DFT results

| compound | symmetry | system | method | remark | result |
|---|---|---|---|---|---|
| amorphous Si2N2O with 1.7 NH2, 3.4 OH and 3.4 NH per nm² | - | C atom (bonded to H, O and C, and to N of the surface) of intact adsorbed butanal, coverage 0.85 per nm² | r2SCAN on r2SCAN+rVV10 geometries | one small patch, and a learned potential made the glass; the surface is metastable, as it has a lower form | C Bader charge (ground state) 0.86 e; net Bader charge of the core-ionized carbon atom, core-hole charge included -0.26 e; Bader electrons gained by the adsorbate upon core-hole creation (overestimates the charge transfer) 0.64 |
| ditantalum nitride (Ta$_2$N) | P$\bar{3}$1m, #162 | C$_\text{i}$ diffusion, at rest C takes a site of N and pushes that atom out, at the highest saddle for diffusion in three dimensions, C next to 4 Ta, host N displaced off the lattice sites | DFT-r2SCAN | - | Bader charge on C -1.63 e; V$_{Bader}$(C) 11.1 Å^3 |
| hydroxylated monoclinic HfO$_2$ (001) facet with 7.6 μ-OH groups per nm² | - | C atom (in C11H24N3Zr; bonded to 3 H and N; one of 5 alike) of reacted ZrCp(NMe2)3 (turned into C11H24N3Zr (with H from the slab, on Hf and O)), coverage 0.95 per nm² | r2SCAN on r2SCAN+rVV10 geometries | other products may be lower | C Bader charge (ground state) 0.48 e; net Bader charge of the core-ionized carbon atom, core-hole charge included -0.73 e; Bader electrons gained by the adsorbate upon core-hole creation (overestimates the charge transfer) 0.19; spread of the C 1s initial-state shifts across like atoms (highest minus lowest) 0.90 eV |
| (0001) surface of β-Si$_3$N$_4$ with 6.0 F/nm² and 6.0 NH/nm² | - | C atom (in C4H10Al; bonded to 3 H and C; one of 2 alike) of reacted AlEt3 (split into C4H10AlF (with F from the slab, on F) and C2H5 (on Si)), coverage 0.67 per nm² | r2SCAN on r2SCAN+rVV10 geometries | other products may be lower | C Bader charge (ground state) 0.07 e; net Bader charge of the core-ionized carbon atom, core-hole charge included -1.06 e; Bader electrons gained by the adsorbate upon core-hole creation (overestimates the charge transfer) 0.09; spread of the C 1s initial-state shifts across like atoms (highest minus lowest) 0.07 eV |
| bare Pd(111) | - | C atom (in C2H6Al; bonded to 3 H and Al, and to Pd of the surface) of the adsorbed product of the step AlMe3 → AlMe2* + Me*, coverage 0.95 per nm² | r2SCAN on r2SCAN+rVV10 geometries | the product may have lower forms | C Bader charge (ground state) -0.38 e; net Bader charge of the core-ionized carbon atom, core-hole charge included -1.22 e; Bader electrons gained by the adsorbate upon core-hole creation (overestimates the charge transfer) 0.73 |
| 4H-silicon carbide | - | nearest-neighbor F$_\text{C}$–Sc$_\text{Si}$ pair, 4H polytype, charge 0, on the C site with 4 Si at 1.89 Å and the Si site with 4 C at 1.89 to 1.90 Å | DFT-r2SCAN | - | 2-atom average of the C net atomic charge (Bader) at 3.1 Å from the defect center -2.67 e; 2-atom average of the Si net atomic charge (Bader) at 3.3 Å from the defect center 2.73 e; Bader atomic charge at a single Si site (distance to defect centre: 3.5 Å) 2.75 e; Bader atomic charge at a single C site (distance to defect centre: 3.7 Å) -2.75 e; Bader atomic charge at a single C site (distance to defect centre: 3.9 Å) -2.73 e; Bader atomic charge at a single C site (distance to defect centre: 5.0 Å) -2.73 e |
| OH-terminated α-cristobalite SiO$_2$(101) bearing 4.9 single Si–OH groups per square nanometer | - | C atom (in C3H9O4Si; bonded to 3 H and C) of the adsorbed product of the step O-SiHMe(OEt)* + O3 → O-SiMe(OEt)(OOOH)* (earlier: SiHMe(OEt)2 binds at O-H and loses OEt as EtOH), coverage 0.61 per nm² | r2SCAN on r2SCAN+rVV10 geometries | the product may have lower forms | C Bader charge (ground state) 0.01 e; net Bader charge of the core-ionized carbon atom, core-hole charge included -1.08 e; Bader electrons gained by the adsorbate upon core-hole creation (overestimates the charge transfer) 0.06 |
| clean Cu(111) | - | C atom (in CH3; bonded to 3 H, and to 3 Cu of the surface) of the adsorbed product of the step AlMe3 → AlMe2* + Me*, coverage 1.14 per nm² | r2SCAN on r2SCAN+rVV10 geometries | the product may have lower forms | C Bader charge (ground state) -0.47 e; net Bader charge of the core-ionized carbon atom, core-hole charge included -1.19 e; Bader electrons gained by the adsorbate upon core-hole creation (overestimates the charge transfer) 0.65 |